Calculated properties

trigonal CaSnTeO6 [P312, #149] by r²SCAN (remark: signs depend on the cell's orientation) → ionic Pockels coefficient r22 0.07 pm/V, ionic Pockels coefficient r41 -0.04 pm/V
Mg2FeF6 [P42/mnm] by r²SCAN+U → d_NN(Mg–F) 1.97 Å, d_NN(Fe–F) 2.03 Å